First-principles data

When Ta_4 adsorbed on O-for-N substituted TiN(111) (the next N layer fully replaced by O) (no reaction with the surface) is calculated with GGA-PBEsol (remark: the same calculation in r2SCAN+rVV10 missed its lab check; a much lower form may have been missed; a larger cell may hold a lower, longer shape; rests on an intact structure that is metastable against reacting with the surface; an idealized termination; the flat form isn't level), the energy of the heaped or upright form less the flat-lying form is -0.68 eV.
When Au in an interstitial position (Au_i) in β-Si3N4 (total magnetic moment 0 μB for q = +1 and 1 μB for q = 0) is calculated with r²SCAN, the mass-weighted displacement ΔQ between the charge states (+1/0) is 1.37 amu^½ Å and the largest displacement of an atom between the charge states (+1/0) is 0.17 Å.
When a free-standing slab model of the anatase (I41/amd) TiO2 (001) surface containing 6 cation layers (2×2 surface unit cell, area 57 Å², H2O adsorbed on both sides, 3 on each) is calculated with one-shot HSE06 on r2SCAN+rVV10 orbitals and geometries (remark: this method missed its lab check; sensitive to the arrangement of H; the k-mesh can miss a band edge), the ionisation energy (from the bulk band edge, mean of both faces) is 7.83 eV.
When tricarbonyl(trimethylenemethane)ruthenium adsorbed on a full inhibitor layer of (dimethylamino)trimethylsilane (bound by SiMe3(NMe2) → SiC5H14N* + ½ H2; 1.9 per nm²), less one molecule per cell, on clean ruthenium (0001) surface (supercell area of 1.57 nm²) is calculated with transition-state theory on rev-vdW-DF2//r2SCAN+rVV10 (remark: not checked against measurements; with estimated vibrations), the Arrhenius activation energy of molecular desorption (250 °C) is 3.35 eV, the log10 of the rate constant of molecular desorption in s⁻¹ (150 °C) is -21.8, the log10 of the rate constant of molecular desorption in s⁻¹ (250 °C) is -14.1 and the log10 of the rate constant of molecular desorption in s⁻¹ (350 °C) is -8.9.
We ran HSE06 + a hydrogenic model with r2SCAN's band mass on Al on Zn's site in Zn2SnO4 (P4122) (on the 4a site with 6 O neighbours at a mean 2.13 Å) (remark: the host's gap may be too narrow; this method missed its lab check) and found that its transition level above valence band (+1/0) is 3.30 eV and its transition level below conduction band (+1/0) is 0.03 eV.
We ran harmonic transition-state theory on r2SCAN+rVV10//rev-vdW-DF2 on Al(C2H5)2F* → Al(C2H5)F* + C2H5* on Al/Ni-terminated NiAl(110) (remark: the same calculation in rev-vdW-DF2 missed its lab check on barriers) and found that its log10 of the forward rate constant in s⁻¹ (200 °C) is 9.7, its log10 of the forward rate constant in s⁻¹ (300 °C) is 10.1, its log10 of the forward rate constant in s⁻¹ (400 °C) is 10.4, its log10 of the backward rate constant in s⁻¹ (300 °C, per site at unit coverages) is 10.5 and its log10 of the reaction probability per collision from the gas (300 °C) is 0.0.
We ran r²SCAN on Mg-doped Σ5 (210)[001] symmetric tilt grain boundary of bcc Mo (most compressed Mo substitutional site, solute coverage 1/0.89 nm⁻²) (remark: this method missed its lab check) and found that its segregation energy from a substitutional site in bulk Mo (negative if bound) is -0.04 eV.
We ran ωB97M-V//r2SCAN+rVV10 on (cyclopentadienyl)tris(dimethylamido)hafnium adsorbed on a full inhibitor layer of trichloro(propyl)silane (bound by Si(nPr)Cl3 + H* → SiC3H7Cl2* + HCl; 2.5 per nm²) on a-HfO2 (6.7 OH/nm²) (supercell area of 1.19 nm²) (remark: not checked against measurements; one patch of a glass that a learned potential made) and found that its molecular adsorption energy (negative if bound) is -0.94 eV.
When the reaction Al(CH3CH(CH2)CH3)2(CH3CH(CH3)O)* → Al(CH3CH(CH2)CH3)2* + CH3CH(CH3)O* on Al-terminated γ-TiAl(110) is calculated with RPBE//rev-vdW-DF2, the activation barrier from the adsorbed reactant is 0.68 eV and the energy of the transition state relative to the gas-phase reactant is 0.39 eV.
We ran r2SCAN+rVV10//rev-vdW-DF2 on SiClF adsorbed on C49 TiSi2(021) with Si termination (a < c < b setting) (remark: the same calculation in rev-vdW-DF2 missed its lab check) and found that its formation energy (against HF(g), SiH4(g), HCl(g) and H2(g)) is -2.88 eV.
When the gas-phase dissociative ionization e⁻ + Rh(OH) → Rh⁺ + OH + 2 e⁻ is calculated with ωB97M-V//ωB97X-D3(BJ) (remark: not checked against measurements; an atom's spin-orbit lowering may be too small), the thermochemical threshold energy at 0 K is 10.33 eV.
When reacted 1,3-dimethylimidazol-2-ylidene (turned into C5H9N2 (with H from the slab, with no bond to the surface)) on SiO2(101) (α-cristobalite, single SiOH: 4.9 nm⁻²) (adsorbate coverage of 0.61 per nm²) is calculated with r2SCAN on r2SCAN+rVV10 geometries (remark: other products may be lower), the shift of the vacuum level by the adsorbate (relative to the adsorbate-free surface) is -0.98 eV.